Within DFT (r2SCAN), orthorhombic chromium oxide Cr3O5 in Cmcm is found to have a largest atomic moment of 2.20 μB, a magnetisation of 1.09 T, a size of the spin polarisation at Fermi level of 100 % and a lead of parallel spins over the best other order of 12 meV per magnetic atom.
Within DFT (r2SCAN), orthorhombic MoYLu3La2Sb2 in Pmm2 is found to have a largest atomic moment of 0.24 μB, a magnetisation of 0.08 T and a size of the spin polarisation at Fermi level of 9 %.